| compound | system | method | remark | result |
|---|---|---|---|---|
| reaction Mo((CH3)3CN)2(N(CH3)2)* → Mo((CH3)3CN)(N(CH3)2)* + (CH3)3CN* on Si-terminated Mo5Si3(110) | - | optB88-vdW//rev-vdW-DF2 | this method puts whole depositions too far uphill; a ligand is bound by another atom than usual | ΔEr (each adsorbed species calculated separately) -1.46 eV |
| HCHO* → HCO* + H* step on the (111) facet of Rh precovered with 1.3 hfac per nm² | 1.57 nm² cell, hfac: hexafluoroacetylacetonate | rev-vdW-DF2 | not checked against measurements | ΔEr (each adsorbed species calculated separately) -0.47 eV |
| Ta(110) with 3.3 Br/nm² on the terrace | etch step *TaBr + *Br → TaBr2(g) (the Ta is an adatom, and takes Br from the terrace), 1.23 nm² slab cell | r²SCAN+rVV10 | not checked against measurements | reaction energy excluding product desorption 0.40 eV; ΔEr to the lowest-energy adsorbed product found 0.12 eV |
| dimerized Si(100)-(2×1) with one terminal Si-Cl bond per dimer atom | etch step (*Si)2(*SiCl)SiCl + FNO(g) → (*Si)(*SiCl)SiClF + *Si(NO) (FNO breaking the Si-Si back bond), A_cell = 1.18 nm² | RPBE//r²SCAN+rVV10 | not checked against measurements; other bonds change too | E(product) − E(separated reactants) -3.95 eV |
| La2Si2O7 glass | reaction La-O + HBr → La-Br + H-O of one molecule with one La-O bond, at one typical 2.64 Å bond of the attacked LaO8 unit, leaving-group O attached to 1 Si and 3 La, its other bonds at 94°, 98° and 113° to this one | r²SCAN+rVV10 | this method missed its lab check on reaction energies; a learned potential made the glass; other bonds change too; the search is unsure in glasses with a metal; the molecule falls apart with no barrier; the attacked bond doesn't fully break | product-state energy with the free molecule plus empty glass as the zero of energy (negative = more stable) 0.04 eV |
| AlN(10-10) facet whose top Al atoms each carry one NH2 and whose top N atoms each carry one H | etch step *NH + HCl(g) → Cl (held as an anion, near the surface but with no covalent bond to it) + *NH-H (HCl splitting its H-Cl bond), A_cell = 0.93 nm² | r²SCAN+rVV10 | not checked against measurements; other bonds change too | E(product) − E(separated reactants) -1.53 eV |
| surface reaction cod* → cyclo[CCH2CH2CHCHCH2CH2CH]* + H* on the (100) facet of Ir | cod: 1,5-cyclooctadiene | r²SCAN+rVV10//rev-vdW-DF2 | not checked against measurements | ΔEr (each adsorbed species calculated separately) -0.43 eV |
| SiH4* + I* ⟶ SiH3* + HI* over the Si-terminated tetragonal-phase MoSi2(112) slab precovered with 5.6 I atoms per nm² | slab cell with a surface area of 1.24 nm² | rev-vdW-DF2 | not checked against measurements; the surface itself rearranges; the layer rearranges into a higher form than its reference, and a lower one may exist; the search may have missed a lower arrangement of the layer | ΔEr (each adsorbed species calculated separately) 0.46 eV |